| formula | space group | system | theory | remark | result |
|---|---|---|---|---|---|
| a-In-Ga-O (cation ratio In:Ga = 2:1) | - | In atom (bonded to 6 O; 3.93 Å from the defect) at an O vacancy (charge +2; the missing O was bonded to 2 In and 1 Ga; nearest metals Ga at 2.0 Å, In at 2.2 Å, In at 2.6 Å, In at 3.0 Å and Ga at 3.4 Å) | LAK on r²SCAN geometries | such values missed their lab check, which had only other elements; a learned potential made the glass | quadrupole coupling C_Q of ¹¹⁵In -140 MHz |
| gallium arsenide (GaAs) | - | Ga antisite on the As site adjacent to a Si substitutional on As, charge +1, spin 1, about Cs symmetry, nucleus: As with 4 Ga at 2.42 to 2.47 Å, 4.03 Å from the atom with the most spin, mean of 2 alike | PBEsol on HSE06 geometries | the ground state is unsure; a mean over unlike nuclei or directions; not a gapped ground state in this method; the isotropic part lacks core polarization; in a test radical the isotropic part was over 25% off the all-electron value | isotropic ⁷⁵As hyperfine coupling a 9.03 MHz; axial ⁷⁵As hyperfine coupling b (A∥ = a + 2b) 9.67 MHz |
| SiCl2 adsorbed on C-precovered (8.9 nm⁻²) Si-terminated Mo3Si(110) | - | slab area 1.35 × 10⁻¹⁴ cm² per cell | optB88-vdW//rev-vdW-DF2 | the same calculation in rev-vdW-DF2 missed its lab check on clean surfaces; the surface itself rearranges; an adsorbed state may be short-lived; may include a further rebuilding of the surface | adsorption energy (negative if bound) -1.97 eV; change in adsorption energy from the clean surface (positive if weaker) 0.36 eV |
| molybdenum (Mo) | Im-3m | randomly distributed substitutional Ge on Mo sites, N_defects/N_sites = 6.0/100 | PBEsol | - | root-mean-square displacement of the atoms from their lattice sites 0.03 Å; largest principal strain against the perfect crystal at equal volume (in any cell, uncertain by up to 2 points) 0.1 % |
| wz-ZnO with Y and compensating vacancies on 12.5% and 6.25% of the cation lattice sites, respectively | - | fully relaxed Zn39Y6O48 supercell, one special quasi-random structure | HSE06 | not checked against measurements | longitudinal sound speed along c at open circuit 6.07 km/s |
| indium phosphide (InP) | - | P antisite on the In site, charge 0, C3v symmetry, local vibrational mode: the 2nd highest of 6, mostly of atoms other than the defect's P, 2-fold degenerate, in a phonon gap | r2SCAN | - | share of the mode's kinetic energy (on a P 2.26 Å from the defect's P, the highest in share of 3 such) 0.27; share of the mode's kinetic energy (on a P 2.26 Å from the defect's P, the 2nd highest in share of 3 such) 0.25; share of the mode's kinetic energy (on a P 2.26 Å from the defect's P, the 3rd highest in share of 3 such) 0.17 |
| bare (-111)-oriented monoclinic HfO2 surface | - | recoil ejection of Hf from the surface, PKA: Hf, 6 Hf-O bonds to the surface, depth 0.91 Å below the highest atom, recoil energy 28.91 eV at polar angle 25° from the outward normal, random unblocked azimuth, 1.31 nm² cell, 0 K, single MD trajectory | r²SCAN molecular dynamics | may be off, as the trajectory didn't conserve energy well | gain in potential energy (at 304.28 fs) 19.93 eV; gain in potential energy (at 346.73 fs) 20.57 eV |
| clean C54-TiSi2(001) | - | Zr atom (in C9H17N2Zr; bonded to 2 N and 5 C, and to 2 Si and Ti of the surface) of reacted ZrCp(NMe2)3 (split into C9H17N2Zr (on Si and Ti) and C2H6N (on Ti)), at a coverage of 0.64/nm² | r²SCAN+rVV10 | the thin slab distorts; the surface is metastable, as it has a lower form; other products may be lower | bond length Zr-Ti (to the surface) 3.52 Å; height above the adsorbate-free surface's top heavy atom 2.5 Å |
| amorphous mixed oxide of indium, gallium and zinc in the atomic proportions 5:1:6 | - | Zn atom (neighbours O at 1.94, 1.98 and 2.03 Å; H at 1.74 Å; nearest metal Zn at 3.01 Å; 1.74 Å from the defect) at an O vacancy holding one H (charge +1; as H on metal; the missing O was bonded to 4 Zn; nearest metals Zn at 1.9 Å, Zn at 1.9 Å, Zn at 1.9 Å, Zn at 2.2 Å and Ga at 3.4 Å) | LAK on r²SCAN geometries | such values missed their lab check; a learned potential made the glass | quadrupole coupling C_Q of ⁶⁷Zn -12.8 MHz; field-gradient asymmetry η 0.44 |
| Rh at the [1-210](10-12) STGB in hcp Ru (tilt axis [1-210], boundary plane (10-12)) | - | lowest-energy site, one solute atom per 0.69 nm² | r2SCAN | - | shortest Rh-Ru distance from the solute 2.58 Å; Bader charge of the Rh solute -0.20 e; Voronoi volume of the Rh solute 14.9 Å³ |
| bare β-Si3N4(0001) | - | C atom (in C5H16NSi2; bonded to 3 H and Si; one of 5 alike) of reacted SiMe3(NHSiMe3) (split into C5H16NSi2 (on N and Si) and CH3 (on Si)), coverage 0.67 per nm² | PBEsol ΔSCF on r²SCAN+rVV10 geometries | its lab check passed, but had no case like this; the surface is metastable, as it has a lower form; other products may be lower | core-level C 1s binding energy (from the vacuum level of the adsorbate-free surface, calibrated to one measured line) 289.96 eV |
| the reaction SiH3SiH2* → SiH3* + SiH2* on Si-terminated IrSi(011) (axes b < a < c) precovered with 10.2 F per nm² | - | 1.57 nm² cell | harmonic transition-state theory on RPBE//rev-vdW-DF2 | the surface itself rearranges; the layer rearranges into a lower form than its reference; an adsorbed state may be short-lived; the layer has a lower arrangement that the search missed; counts from the reactant's rearranged layer; the top may be too high, as its layer is in a higher form than the reactant's; the search may have missed a lower arrangement of the layer; may include a further rebuilding of the surface; the barrier may be far too high, as the top wasn't joined to the reactant; no saddle, as the path falls straight to the products | log10 of the forward rate constant in s⁻¹ (200 °C) -10.0; log10 of the forward rate constant in s⁻¹ (300 °C) -6.2; log10 of the forward rate constant in s⁻¹ (400 °C) -3.6 |